First-principles data

* trigonal BaTaNbS6 [P3, no. 143]: r2SCAN and r2SCAN+rVV10 largest electro-optic tensor element rij 12.6 pm/V, maximum electro-optic figure of merit n³r 184 pm/V, largest n³r divided by the dielectric constant along the field 12.4 pm/V
* triclinic BiCuMo2O8 [P1, no. 1]: r2SCAN meta-GGA largest electro-optic tensor element rij 17.2 pm/V, maximum electro-optic figure of merit n³r 423 pm/V, largest n³r divided by the dielectric constant along the field 10.8 pm/V
* tetragonal ZnBeTe2 [P-4m2, no. 115]: r2SCAN and r2SCAN+rVV10 largest electro-optic tensor element rij 1.79 pm/V, maximum electro-optic figure of merit n³r 35.8 pm/V, largest n³r divided by the dielectric constant along the field 3.83 pm/V
* orthorhombic Nd3TaO7 [C2221, no. 20]: r2SCAN meta-GGA largest electro-optic tensor element rij 0.59 pm/V, maximum electro-optic figure of merit n³r 5.31 pm/V, largest n³r divided by the dielectric constant along the field 0.22 pm/V